Computed values

* CdS (cadmium(II) sulfide) [R3m], V_S^× defect (site 5 of 5), 40-atom cell, S-rich: MACE-MPA-0 (machine-learned potential) formation energy 2.8 eV
* W3MoGe2Si6 [Pm], V_Si^× defect (next to 1 Mo, 5 Si and 4 W), 24-atom cell, from the pure elements: rev-vdW-DF2 (remark: doubtful: it includes the strain energy of another functional's geometry) formation energy 2.6 eV
* GeSi12C3 [P1], V_Si^× defect (site 6 of 12), 32-atom cell, from the pure elements: MACE-MPA-0 (machine-learned potential) formation energy 1.6 eV
* Ac2MnNiO6 [C2/m], V_Ni^× defect, 40-atom cell, from the pure elements: r2SCAN+rVV10 formation energy 3.9 eV
* Ga4PAs2Sb [P-4m2], V_Ga^× defect (next to 2 As and 2 Sb), 32-atom cell, from the pure elements: WC (remark: doubtful: it includes the strain energy of another functional's geometry) formation energy 1.9 eV
* Hf3ZrMn2 [P4/mmm], neutral Hf vacancy (4-fold site), 24-atom cell, from the pure elements: LDA (remark: doubtful: it includes the strain energy of another functional's geometry) formation energy 3.7 eV
* Rh2CoAl4 [P4/mmm], Co_Rh^× defect (site 2 of 2), 28-atom cell, from the pure elements: optB86b-vdW (remark: doubtful: it includes the strain energy of another functional's geometry) formation energy 0.9 eV
* Ca2IrB [R3m], V_Ca^× defect (site 2 of 2), 28-atom cell, from the pure elements: PBEsol formation energy 1.7 eV
* CrRu3 [Imm2], Ru_Cr^× defect, 36-atom cell, Cr-rich: PBEsol formation energy -0.1 eV
* Co4NiCu [R3], Ni_Co^× defect (next to 8 Co, 2 Cu and 2 Ni), 24-atom cell, from the pure elements: SevenNet-l3i5 (machine-learned potential) formation energy -0.1 eV
* In4Al3P3As4 [P1], neutral P vacancy (site 3 of 3), 42-atom cell, from the pure elements: PBEsol (remark: doubtful) formation energy 2.5 eV
* Mg5In6Al [Immm], neutral In vacancy (next to 1 Al, 4 In and 7 Mg), 36-atom cell, from the pure elements: PBEsol formation energy 0.8 eV
* Cs3Ag3P2 [R-3m], Cs_i^× defect, 32-atom cell, from the pure elements: AM05 (remark: doubtful: it includes the strain energy of another functional's geometry) formation energy 2.3 eV
* Mg3ZnGa4 [P-1], Zn_Ga^× defect, 32-atom cell, from the pure elements: r2SCAN-L (remark: doubtful: it includes the strain energy of another functional's geometry) formation energy -0.1 eV
* NbWSe3Te [P3m1], V_Te^× defect (site 2 of 2), 48-atom cell, from the pure elements: r2SCAN (remark: doubtful: it includes the strain energy of another functional's geometry) formation energy 2.1 eV
* Ca2SnS4 [Ama2], Sn_Ca^× defect (5-fold site), 28-atom cell, from the pure elements: r2SCAN+rVV10 formation energy 4.1 eV
* cubic perovskite potassium vanadium trifluoride, Vac_V^× defect, 40-atom cell, from the pure elements: PBEsol (remark: not the ground state) formation energy -2.0 eV
* B2 CaPd, V_Ca^× defect, 32-atom cell, Ca-rich: PET-OMat-S (machine-learned potential) formation energy 2.6 eV
* Ba2PdCu3Sb4 [P-4m2], V_Ba^× defect, 30-atom cell, from the pure elements: HSE06 (remark: doubtful: it includes the strain energy of another functional's geometry) formation energy 4.1 eV
* LaAl2Si2 [I4/mmm], neutral La vacancy, 45-atom cell, from the pure elements: r2SCAN formation energy 2.7 eV
* La2PdSi3 [Fmmm], neutral Si-on-Pd antisite, 24-atom cell, from the pure elements: HSE06 (remark: doubtful: it includes the strain energy of another functional's geometry) formation energy 1.6 eV
* YPdGa2Al4 [P4/mmm], Al_Y^× defect, 32-atom cell, from the pure elements: MACE-MPA-0 (machine-learned potential) formation energy 3.2 eV
* MnCu2TeO6 [R3], neutral Mn-on-Cu antisite (6-fold site), 40-atom cell, from the pure elements: N12 (remark: doubtful: it includes the strain energy of another functional's geometry) formation energy -5.8 eV
* Pb5SnS5Te [Cm], V_Pb^× defect (site 1 of 5), 36-atom cell, from the pure elements: r2SCAN+rVV10 formation energy 2.1 eV